Computed values

When Fm-3m TiN(100) on Fm-3m NdSb(100) is calculated with r2SCAN+rVV10, the work of separation is 0.92 J/m2, the shortest nearest-neighbour distance across the interface is 2.93 Å and the Φ(TiN) − Φ(NdSb) is -1.12 eV.